First-principles data

| Formula | Symmetry | System | Functional | Remark | Result |
|---|---|---|---|---|---|
| CoAl | Pm3̄m, #221 | fully relaxed (110)[001] shear deformation | DFT-r2SCAN | run without spin, though a magnetic state lies lower at the highest stress | minimum eigenvalue of the acoustic tensor at 24.5% shear strain 7.2 GPa |
| Ru | Fm3̄m, #225 | [112̄] shear on (111) at fixed hydrostatic p = 8 GPa, other σij relaxed, σ and ε taken with respect to the unsheared state at p | DFT-r2SCAN | past the first instability in r2SCAN | minimum eigenvalue of the acoustic tensor at 10.5% shear strain 137.8 GPa; minimum eigenvalue of the acoustic tensor at 14% shear strain 106.8 GPa; minimum eigenvalue of the acoustic tensor at 21% shear strain 6.6 GPa |